Simulation summary

vacancy-compensated Gd-doped Pca2₁ ZrO$_{2}$, Gd on 6.25% of cation sites and vacancies on 1.56% of O sites, (111) film at -1% biaxial strain, one quasi-random Zr30Gd2O63 cell, lowest unconstrained path found for polarization reversal in 32 formula units
functional: r2SCAN+rVV10
remark: 4f levels left out
V/N$_{cation}$ at the transition state: 34.08 Å3
computed energy band gap (at the transition state): 4.28 eV

vacancy-compensated Sr-doped Pca2₁ ZrO$_{2}$, Sr on 3.12% of cation sites and vacancies on 1.56% of O sites, (001) film at +3% biaxial strain, one quasi-random Zr31SrO63 cell, uniform polarization reversal with oxygen crossing the cation planes, through Pbcm
functional: r2SCAN+rVV10
V/N$_{cation}$ at the transition state: 34.36 Å3
computed energy band gap (at the transition state): 3.23 eV

vacancy-compensated Pb-doped Pca2₁ Hf$_{0.5}$Zr$_{0.5}$O$_{2}$, Pb on 3.12% of cation sites and vacancies on 1.56% of O sites, stress-free, one quasi-random Zr16Hf15PbO63 cell, uniform polarization reversal with the polar and spacer layers swapping roles
functional: r2SCAN+rVV10
remark: another path to the same state is lower
V/N$_{cation}$ at the transition state: 35.75 Å3
computed energy band gap (at the transition state): 3.71 eV

wurtzite Al$_{0.75}$Sc$_{0.25}$N doped with 8.33% La on the cation sites, (0001) film at -2% biaxial strain, one quasi-random Al32Sc12La4N48 cell, uniform polarization reversal through the layered hexagonal structure
functional: r2SCAN+rVV10
V/N$_{cation}$ at the transition state: 22.62 Å3
axial ratio c/a at the transition state: 1.556
computed energy band gap (at the transition state): 1.95 eV